{"formula": "Rb2Pd3S4", "sg": "Fddd", "xc": "DFT (r2SCAN)", "theoretical density [g/cm3]": 4.57, "formation energy with respect to competing phases [meV atom⁻¹]": -68, "energy of cohesion [eV atom⁻¹]": 3.71}
{"formula": "Gd16Bi15SbO48", "sg": "R3", "xc": "DFT (r2SCAN)", "remark": "the magnetic order is undecided", "maximum local magnetic moment [μB]": 6.85, "magnetization [T]": 0.00, "min(E_non-FM) − E_FM [meV per magnetic atom]": -3}